Calculated properties

AlInBAs3 (P3m1, no. 156) was studied in MS0, where its energy of formation equals -0.05 eV per atom.

Within DFT-r2SCAN, Ca4Po3S (Pm-3m, no. 221) is found to have an energy of formation of -1.73 eV per atom.

Within SevenNet-l3i5 (machine-learned potential), In2Sr2O2Te3 (C2/m, no. 12) is found to have an energy of formation of -1.41 eV per atom.

Pb2Ca6NF (Fm-3m, no. 225) was studied in DFT-PBEsol, where its energy of formation equals -1.28 eV per atom.